[r²SCAN+rVV10] CsCuTeS3 in P213, #198, (100) surface plane: surface energy = 0.35 J m-2
[r2SCAN] La6RuI10 in P-1, (001) surface: H2 adsorption energy ΔE_ads in the molecular state from r2SCAN = -0.07 eV
[r2SCAN] Hf5SiN3 in P63mc: density ρ = 12.47 g/cc, energy of cohesion = 7.06 eV atom⁻¹, D(E_F) = 0.223 per eV per atom
[r2SCAN] W4Ni2Rh3Ir7 in Pm, #6, (010) surface plane, spin-restricted: surface energy = 2.78 J m-2
[r²SCAN+rVV10] NaSr4Ni4PtCu2 in P-3m1, #164: average volume per atom = 24.9 Å³ per atom
[r2SCAN] CoScCrO4 in Imma, #74: average volume per atom = 11.0 Å³ per atom
[r2SCAN] Nb3Au in P4/nmm, #129: density ρ = 11.06 g/cc, formation energy ΔE_cp relative to the most competing phases = 22 meV per atom, energy of cohesion = 5.79 eV atom⁻¹, D(E_F) = 0.81 per eV per atom
[HSE06+MBD-FI (on r²SCAN+D4's structures, with its gain from restacking)] Ta4Se9 in R3m, scheme: MBD-FI, parts: layers: HSE06+MBD-FI exfoliation energy = 15.7 meV/Å^2
[r2SCAN] Y3CoSi3I in R3m, #160: E_form = -0.79 eV atom⁻¹
[HSEsol] La12BiMg6Pt4IrO36 in P-1, #2: average volume per atom = 12.3 Å³ per atom
[r2SCAN] Li11Ti24N36 in Cmmm, #65: density ρ = 4.30 g/cc, formation energy ΔE_cp relative to the most competing phases = 31 meV per atom, energy of cohesion = 5.84 eV atom⁻¹, D(E_F) = 0.10 per eV per atom
[r2SCAN] Zr13Nb3N16 in Pm-3m, #221: density ρ = 7.42 g/cc, formation energy ΔE_cp relative to the most competing phases = 57 meV per atom, energy of cohesion = 7.09 eV atom⁻¹, D(E_F) = 0.35 per eV per atom